According to Boltzmann equation in r²SCAN+U, Ca2TaMoO6 (P21/c) (temperature: 300, grain: 50) has a mean fractional linewidth ⟨Γ/ω⟩ at T = 300 K from the r2SCAN+U phonon Boltzmann equation of 1.84 % and a proportion of κ$_{lat}$ due to intermode phonon tunnelling at 300 K (Boltzmann transport, r²SCAN+U) of 7.95 %.
At the optB86b-vdW level, Ag$_{2}$HgSnSe$_{4}$ (I-4) shows a total magnetic moment per atom of 0.00 μ_B/atom.
According to r²SCAN, D024 HfPt$_{3}$ (P6$_{3}$/mmc) has a formation energy from the elements of -1.15 eV atom⁻¹. Experiment gives it a formation enthalpy of -513 kJ/mol, or -1.33 eV/atom (298 K).
According to HSE, SrFeTeO$_{6}$ (C2) (temperature: 300) has a relative contribution of four-phonon processes to the scattering of heat-carrying modes at 300 K, from the Boltzmann transport equation with HSE06 of 4.5 % and a phonon MFP at 50% of cumulative κ$_{L}$ at 300 K from the HSE06 Boltzmann transport equation of 23.9 nm.